First-principles data

Calculations on the trigonal barium disilicide (11-20) surface (4.1 Å film) with LDA yield a workfunction of 3.48 eV.